First-principles data

At the r2SCAN-D4//ωB97X-D3(BJ) level, gaseous CuBr2 (name: copper dibromide) shows an ionisation energy (vertical) of 9.84 eV. According to LAK ΔSCF on r2SCAN geometries, a W atom (bonded to 2 O at 2.18 to 2.35 Å and 7 W at 2.59 to 3.15 Å; 2.7 Å from the defect's centre; in the electrode's outer plane) at a W vacancy (in the electrode's outer plane) in a stack of monoclinic-phase HfO₂(010) capacitor with W(110) electrodes and 5.6 excess O atoms per nm² (remark: atoms' shifts narrowly missed their lab check; one small model of the interface) has a W 4f binding energy shift with respect to the same atom without the defect of 0.39 eV.